Simulation summary

crystal & symmetry & system & method & remark & result \\
\hline
NbPtPd4 & Cmmm & (100) surface, 5.9 Å film & HSE06 & - & density of electronic states g(E) within roughly 0.2 eV on either side of the Fermi level 0.497 states/eV per atom \\
Cu8Pd & - & (100) slab, approx. thickness: 12 Å, orientation: {110} (parent cubic basis), substitution: Au for outermost Cu & WC & - & density of electronic states g(E) within roughly 0.2 eV on either side of the Fermi level 0.279 states/eV per atom \\
AlRhRuSi (1 1 0) surface & F-43m & t_film = 10.4 Å & vdW-DF3-opt1 & - & density of electronic states g(E) within roughly 0.2 eV on either side of the Fermi level 0.371 states/eV per atom \\
Ir3Ga2Al & P4/mmm & - & PBEsol & - & density of electronic states g(E) within roughly 0.2 eV on either side of the Fermi level 0.373 states/eV per atom; Hill-averaged shear modulus GH 72.80 GPa; polycrystalline Young's modulus (Hill) 198.7 GPa; c11 327.7 GPa; c12 189.5 GPa; c13 216.8 GPa \\
La2Ir & P-3m1 & (10-10) surface, 7.3 Å film & HSE06 & - & density of electronic states g(E) within roughly 0.2 eV on either side of the Fermi level 1.073 states/eV per atom \\
Nb3HfCN2 & Imm2 & - & r²SCAN & - & density of electronic states g(E) within roughly 0.2 eV on either side of the Fermi level 0.422 states/eV per atom \\
Cu13Ni2 (0 1 0) surface & P-1 & t_film = 10.7 Å & PBEsol & - & density of electronic states g(E) within roughly 0.2 eV on either side of the Fermi level 0.416 states/eV per atom \\
Ca2Au2Zn & P4/mbm & (100) surface, 11.0 Å film & sX-LDA & doubtful & density of electronic states g(E) within roughly 0.2 eV on either side of the Fermi level 0.369 states/eV per atom \\
Au2Cu3 & R-3m & (0001) surface, 7.1 Å film & r²SCAN & doubtful & density of electronic states g(E) within roughly 0.2 eV on either side of the Fermi level 0.206 states/eV per atom \\
ZnAgHf (0 0 1) surface & P4/nmm & t_film = 10.7 Å & MS0 & - & density of electronic states g(E) within roughly 0.2 eV on either side of the Fermi level 1.132 states/eV per atom \\
Ta2HfGe2 (1 0 1) surface & P4/mbm & t_film = 12.5 Å & vdW-DF3-opt1 & - & density of electronic states g(E) within roughly 0.2 eV on either side of the Fermi level 0.480 states/eV per atom \\
Zr2Mn2CGe2 (1 0 0) surface & I4/mmm & t_film = 7.6 Å & HSE06 & - & density of electronic states g(E) within roughly 0.2 eV on either side of the Fermi level 0.400 states/eV per atom; degree of spin polarisation around EF -24.11 %; maximum spin magnetic moment on a single atom 3.989 Bohr magnetons \\
BiAuPtBaSb (0 1 0) surface & P21/m & t_film = 9.6 Å & r²SCAN+SOC & - & density of electronic states g(E) within roughly 0.2 eV on either side of the Fermi level 0.412 states/eV per atom \\
Co2Ir3 (10-11) surface & R-3m & t_film = 9.2 Å & LDA & - & density of electronic states g(E) within roughly 0.2 eV on either side of the Fermi level 1.559 states/eV per atom; degree of spin polarisation around EF -20.42 %; maximum spin magnetic moment on a single atom 1.657 Bohr magnetons \\
Ni7Ir3 (1 0 0) surface & C2/m & t_film = 12.6 Å & v2-sregTM & - & density of electronic states g(E) within roughly 0.2 eV on either side of the Fermi level 1.710 states/eV per atom \\
TiZr2Mg2 (1 1 0) surface & I4/mmm & t_film = 4.3 Å & PBEsol & - & density of electronic states g(E) within roughly 0.2 eV on either side of the Fermi level 1.238 states/eV per atom \\
Sc2IrAl & P4/mmm & (110) surface, 11.6 Å film & r²SCAN & - & density of electronic states g(E) within roughly 0.2 eV on either side of the Fermi level 0.556 states/eV per atom \\
GaInSc4N2 (11-20) surface & P-6m2 & t_film = 6.4 Å & LDA & - & density of electronic states g(E) within roughly 0.2 eV on either side of the Fermi level 0.753 states/eV per atom \\
Ru3PtAl4 & R-3m & (11-20) surface, 4.2 Å film & PBEsol & - & density of electronic states g(E) within roughly 0.2 eV on either side of the Fermi level 1.439 states/eV per atom \\
InZn2Sb2 (11-20) surface & P-3m1 & t_film = 8.6 Å & HSE06 & - & density of electronic states g(E) within roughly 0.2 eV on either side of the Fermi level 0.282 states/eV per atom \\
Al8Rh2Fe (0 0 1) surface & Immm & t_film = 10.7 Å & r²SCAN & not the ground state; doubtful & density of electronic states g(E) within roughly 0.2 eV on either side of the Fermi level 0.272 states/eV per atom \\
AlRh2Ti (1 0 0) surface & I4/mmm & t_film = 4.1 Å & HSE06 & - & density of electronic states g(E) within roughly 0.2 eV on either side of the Fermi level 0.575 states/eV per atom \\
Co3IrNb2 (10-10) surface & P63/mmc & t_film = 8.2 Å & r²SCAN & - & density of electronic states g(E) within roughly 0.2 eV on either side of the Fermi level 1.187 states/eV per atom \\
Al5Co & P-3m1 & - & v2-sregTM & - & density of electronic states g(E) within roughly 0.2 eV on either side of the Fermi level 0.427 states/eV per atom; degree of spin polarisation around EF -21.38 %; maximum spin magnetic moment on a single atom 0.776 Bohr magnetons \\